Tl on CdTe(001); r²SCAN; interface energy: 0.188 J/m^2
Gd3Si5 in contact with InAlAs2 (001); r²SCAN; interface energy: 0.0652 J/m^2
Ga on InAlP2(110); r²SCAN; interface energy: 0.458 J/m^2
Ru2Si in contact with Ge (110); r²SCAN; interface energy: 0.430 J/m^2
Bi in contact with GaAs (100); r²SCAN; interface energy: 0.686 J/m^2
TiSi2 in contact with InP (100); r²SCAN; interface energy: 1.08 J/m^2
TiSi in contact with Ga2AsP (110); r²SCAN; interface energy: 1.30 J/m^2
Sb in contact with InGaP2 (001); r²SCAN; interface energy: 0.564 J/m^2
Rh in contact with GaAs (100); r²SCAN; interface energy: 0.181 J/m^2
TiGe2 in contact with CdS (10-10); r²SCAN; interface energy: 1.02 J/m^2
Sr in contact with CdSe (10-10); r²SCAN; interface energy: -4.33 J/m^2
Cr3Ge in contact with Ge (100); r²SCAN; interface energy: 1.78 J/m^2
Os on CdS(000-1); r²SCAN; interface energy: 1.73 J/m^2
Au in contact with In2AsP (001); r²SCAN; interface energy: 0.384 J/m^2
interface between nickel and lead; r²SCAN; interfacial energy: 0.625 J/m^2; W_sep: 1.81 J/m^2
Bi in contact with GaSb (100); r²SCAN; interface energy: 0.484 J/m^2